Simulation summary

Ti3W4(100) slab (Fmm2, no. 42), 7.9 Å thick layer by HSE06 => density of states within about 0.2 eV of the Fermi level 0.776 states/eV per atom